Computed values

With G0W0 from HSE06, we obtain for rhombohedral B2 Cr1 O6 Zn1 in R-3, no. 148 (start: HSE06) a G0W0 quasiparticle band gap with an HSE06 starting point of 2.32 eV, a G0W0/HSE06 lowest spin-allowed direct bandgap of 2.76 eV, a CBM exchange splitting (G0W0, HSE06 starting point) of 1.54 eV and a valence band edge spin splitting (HSE06+G0W0) of 0.45 eV.